DFT results

Calculations on wurtzite AlN with 45.8% Sc on the cation sublattice (stress-free, one quasi-random Al26Sc22N48 cell, uniform polarization reversal through the layered hexagonal structure) with r2SCAN+rVV10 (remark: this method missed its lab check; real films switch at far lower fields) yield a homogeneous-switching coercive field from the path's steepest slope, forward of 5.0 MV/cm and an intrinsic coercive field from the maximum slope of the switching path, backward of 5.7 MV/cm.

With r2SCAN+rVV10, we obtain for gadolinium-doped ZrO2 in the polar Pca2_1 phase, Gd on 6.25% of cation sites with compensating V_O on 1.56% of O sites ((001) film at +2% biaxial strain, one quasi-random Zr30Gd2O63 cell, uniform polarization reversal with the polar and spacer layers swapping roles) (remark: this method missed its lab check; the path passes a structure below both polar states; real films switch at far lower fields) a homogeneous-switching coercive field from the path's steepest slope, forward of 19.3 MV/cm and an intrinsic coercive field from the maximum slope of the switching path, backward of 18.7 MV/cm.

With LDA, we obtain for polar orthorhombic (Pca21) ZrO2 with Y on 6.25% of the cation sites and compensating vacancies on 1.56% of the O sites ((111) film at 0% biaxial strain, one quasi-random Zr30Y2O63 cell, uniform polarization reversal with the polar and spacer layers swapping roles) (remark: the same calculation in r2SCAN+rVV10 missed its lab check; real films switch at far lower fields) a homogeneous-switching coercive field from the path's steepest slope, forward of 8.0 MV/cm and an intrinsic coercive field from the maximum slope of the switching path, backward of 6.3 MV/cm.

With PBEsol, we obtain for Sc- and Ta-codoped o-Hf0.5Zr0.5O2 (Pca2₁), Sc at 12.5% and Ta at 12.5% of the cation sublattice (stress-free, one quasi-random Hf12Zr12Sc4Ta4O64 cell, uniform polarization reversal with the polar and spacer layers swapping roles) (remark: the same calculation in r2SCAN+rVV10 missed its lab check; another path to the same state is lower; real films switch at far lower fields) a homogeneous-switching coercive field from the path's steepest slope, forward of 13.5 MV/cm and an intrinsic coercive field from the maximum slope of the switching path, backward of 14.1 MV/cm.

Calculations on polar orthorhombic (Pca21) HfO2 with La on 6.25% of the cation sites, Y on 6.25% of the cation sites and compensating vacancies on 3.12% of the O sites (stress-free, one quasi-random Hf28La2Y2O62 cell, uniform polarization reversal with the polar and spacer layers swapping roles) with r2SCAN+rVV10 (remark: this method missed its lab check; real films switch at far lower fields) yield a homogeneous-switching coercive field from the path's steepest slope, forward of 11.1 MV/cm and an intrinsic coercive field from the maximum slope of the switching path, backward of 6.6 MV/cm.

Calculations on calcium-doped HfO2 in the polar Pca2_1 phase, Ca on 3.12% of cation sites with compensating V_O on 1.56% of O sites ((111) film at -2% biaxial strain, one quasi-random Hf31CaO63 cell, uniform polarization reversal through the tetragonal structure) with PBEsol (remark: the same calculation in r2SCAN+rVV10 missed its lab check; the tetragonal structure is no minimum here, so the path may pass by others; real films switch at far lower fields) yield a homogeneous-switching coercive field from the path's steepest slope, forward of 12.9 MV/cm and an intrinsic coercive field from the maximum slope of the switching path, backward of 9.6 MV/cm.

Calculations on polar orthorhombic (Pca21) ZrO2 with Ce on 3.12% of the cation sites (stress-free, one quasi-random Zr31CeO64 cell, uniform polarization reversal with the polar and spacer layers swapping roles) with LDA (remark: the same calculation in r2SCAN+rVV10 missed its lab check; real films switch at far lower fields) yield a homogeneous-switching coercive field from the path's steepest slope, forward of 9.9 MV/cm and an intrinsic coercive field from the maximum slope of the switching path, backward of 9.4 MV/cm.

With r2SCAN+rVV10, we obtain for gallium-doped Hf0.5Zr0.5O2 in the polar Pca2_1 phase, Ga on 6.25% of cation sites with compensating V_O on 1.56% of O sites ((111) film at 0% biaxial strain, one quasi-random Hf15Zr15Ga2O63 cell, uniform polarization reversal with the polar and spacer layers swapping roles) (remark: this method missed its lab check; real films switch at far lower fields) a homogeneous-switching coercive field from the path's steepest slope, forward of 8.5 MV/cm and an intrinsic coercive field from the maximum slope of the switching path, backward of 6.9 MV/cm.

Calculations on HfO2 in space group Pca2₁ (No. 29) ((001) film at -3% biaxial strain, uniform polarization reversal through the tetragonal structure) with r2SCAN (remark: the same calculation in r2SCAN+rVV10 missed its lab check; real films switch at far lower fields) yield a homogeneous-switching coercive field from the path's steepest slope, forward of 22.3 MV/cm and an intrinsic coercive field from the maximum slope of the switching path, backward of 21.7 MV/cm.

With LDA, we obtain for barium-doped HfO2 in the polar Pca2_1 phase, Ba on 3.12% of cation sites with compensating V_O on 1.56% of O sites ((111) film at +3% biaxial strain, one quasi-random Hf31BaO63 cell, uniform polarization reversal with oxygen crossing the cation planes, through Pbcm) (remark: the same calculation in r2SCAN+rVV10 missed its lab check; real films switch at far lower fields) a homogeneous-switching coercive field from the path's steepest slope, forward of 20.8 MV/cm and an intrinsic coercive field from the maximum slope of the switching path, backward of 18.0 MV/cm.

Calculations on wurtzite AlN with 8.33% La on the cation sublattice ((0001) film at -2% biaxial strain, one quasi-random Al44La4N48 cell, uniform polarization reversal through the layered hexagonal structure) with r2SCAN (remark: the same calculation in r2SCAN+rVV10 missed its lab check; real films switch at far lower fields) yield a homogeneous-switching coercive field from the path's steepest slope, forward of 51.6 MV/cm and an intrinsic coercive field from the maximum slope of the switching path, backward of 49.4 MV/cm.

With r2SCAN+rVV10, we obtain for wurtzite AlN with Ca on 12.5% of the cation sites and Ge on 12.5% of the cation sites (stress-free, one quasi-random Al36Ca6Ge6N48 cell, uniform polarization reversal through the layered hexagonal structure) (remark: this method missed its lab check; real films switch at far lower fields) a homogeneous-switching coercive field from the path's steepest slope, forward of 34.4 MV/cm and an intrinsic coercive field from the maximum slope of the switching path, backward of 32.7 MV/cm.

With LDA, we obtain for polar orthorhombic (Pca21) ZrO2 with Ti on 6.25% of the cation sites ((111) film at 0% biaxial strain, one quasi-random Zr30Ti2O64 cell, uniform polarization reversal with the polar and spacer layers swapping roles) (remark: the same calculation in r2SCAN+rVV10 missed its lab check; real films switch at far lower fields) a homogeneous-switching coercive field from the path's steepest slope, forward of 10.8 MV/cm and an intrinsic coercive field from the maximum slope of the switching path, backward of 10.5 MV/cm.

With r2SCAN, we obtain for wurtzite Al0.83Sc0.17N with 12.5% In on the cation sublattice (stress-free, one quasi-random Al34Sc8In6N48 cell, uniform polarization reversal through the layered hexagonal structure) (remark: the same calculation in r2SCAN+rVV10 missed its lab check; real films switch at far lower fields) a homogeneous-switching coercive field from the path's steepest slope, forward of 24.5 MV/cm and an intrinsic coercive field from the maximum slope of the switching path, backward of 25.3 MV/cm.

With r2SCAN+rVV10, we obtain for wurtzite AlN with 25% Er on the cation sublattice (stress-free, one quasi-random Al36Er12N48 cell, uniform polarization reversal through the layered hexagonal structure) (remark: this method missed its lab check; real films switch at far lower fields) a homogeneous-switching coercive field from the path's steepest slope, forward of 26.6 MV/cm and an intrinsic coercive field from the maximum slope of the switching path, backward of 24.1 MV/cm.